formula	symmetry	case	theory	result
Pt3Mn	#123	lattice parameters set to MnZn3 values	PBE	mean distance to the closest neighbouring atom 2.676 angstrom; average of the 12 shortest interatomic distances from the Pt site 2.704 angstrom
MgCaSrBaSi2O8	#156	uniaxial [0001] strain of +3%, laterally clamped	PBE	mean distance to the closest neighbouring atom 1.871 angstrom; d_min(Si–first shell) 1.622 angstrom; longest Si bond length in the first coordination shell 1.661 angstrom
Sc2AlN3	P-3m1	+3% uniaxial strain along [1-100], other dimensions held	PBEsol	mean distance to the closest neighbouring atom 2.164 angstrom; d_min(Sc–first shell) 2.219 angstrom; longest Sc bond length in the first coordination shell 2.242 angstrom
Sn2Cu3Ni3	#25	(001)-plane biaxial strain: +1%, cell clamped out of plane	PBE	mean distance to the closest neighbouring atom 2.627 angstrom; d_min(Cu–first shell) 2.563 angstrom; longest Cu bond length in the first coordination shell 2.894 angstrom
VHfO4	#65	uniaxial [001] strain of +2.25%, laterally clamped	PBEsol	mean distance to the closest neighbouring atom 1.966 angstrom; d_min(V–first shell) 1.917 angstrom; longest V bond length in the first coordination shell 1.986 angstrom
1T-platinum(IV) selenide	-	(0001)-plane biaxial strain: -4.5%, cell clamped out of plane	PBE+D3(BJ)	mean distance to the closest neighbouring atom 2.482 angstrom; d_min(Se–first shell) 2.482 angstrom; longest Se bond length in the first coordination shell 2.482 angstrom
MoWS4	-	sheet	PBEsol	mean distance to the closest neighbouring atom 2.393 angstrom; distance between the outermost atomic planes 3.124 angstrom; unit-cell parameter a 3.144 angstrom; cell length b 5.446 angstrom; average of the 6 shortest interatomic distances from the W site 2.395 angstrom
InSe	-	sheet, +4.8% biaxial strain in its plane	PBE	mean distance to the closest neighbouring atom 2.726 angstrom; distance between the outermost atomic planes 5.173 angstrom; d_min(Se–first shell) 2.726 angstrom; longest Se bond length in the first coordination shell 2.726 angstrom